First-principles data

| Crystal | System | Functional | Result |
|---|---|---|---|
| gaseous InH2(SMe) | - | PBE0-D3(BJ) | In-H bond length (central atom to ligand) 1.712 Å; In-S bond length (central atom to ligand) 2.377 Å; q_IAO of the central In 0.58 e; Bader partial charge on the In centre 1.14 e |
| gaseous InH2(CF3) | - | PBE0-D3(BJ) | In-H bond length (central atom to ligand) 1.714 Å; In-C bond length (central atom to ligand) 2.229 Å; q_IAO of the central In 0.68 e; Bader partial charge on the In centre 1.19 e |
| gaseous InH2Me | - | PBE0-D3(BJ) | In-H bond length (central atom to ligand) 1.732 Å; In-C bond length (central atom to ligand) 2.153 Å; q_IAO of the central In 0.71 e; Bader partial charge on the In centre 1.15 e |
| gaseous InH2(SiMe3)⁻ | doublet, anion of: dihydrido(trimethylsilyl)indium | ωB97X-D3(BJ) | distance from central In to ligand H 1.780 Å; r(In-Si) 2.565 Å; θ_H-In-H 110 deg; θ_H-In-Si 113 deg |
| ligand-exchange pathway from In(CH3)3 + AlH3 to InH(CH3)2 + AlH2(CH3) in the gas phase | - | ωB97X-D3(BJ) | d(In–H) of the new bond in the first product 1.74 Å; In–H Mayer bond order in the first product (new bond) 0.93; charge on In in the first product from Hirshfeld population analysis 0.55 e; length of the newly formed Al–C bond in the second product 1.95 Å; Mayer bond order of the new Al-C bond in the second product 1.07; Hirshfeld charge on Al in the second product 0.52 e |
| gaseous InHF | name: fluorohydridoindium | ωB97X-D3(BJ) | r(In-H) 1.764 Å; r(In-F) 1.971 Å; θ_F-In-H 114 deg |
| gaseous InHF2⁺ | doublet, rearranged, cation of: difluorohydridoindium | ωB97X-D3(BJ) | r(In-H) 3.009 Å; minimum interatomic separation between In and F 1.913 Å |
| gaseous InH3(NHMe2) | name: (dimethylamine)trihydridoindium | ωB97X-D3(BJ) | distance from central In to ligand H 1.738 Å; r(In-N) 2.345 Å; θ_min(H–In–H) 118 deg; largest hydrogen–indium–hydrogen bond angle 119 deg; minimum H-In-N angle 96 deg; max. bond angle H-In-N 98 deg |